Calculated properties

1. underdense amorphous InGaZnO4 of density 5.24 g/cm³, O atom (bonded to 2 In and 2 Zn at 1.97 to 2.26 Å), defect-free, quenched sample 7: HSE06 on r2SCAN geometries (remark: such values missed their lab check; a learned potential made the glass) C_Q (e²qQ/h) of ¹⁷O -1.83 MHz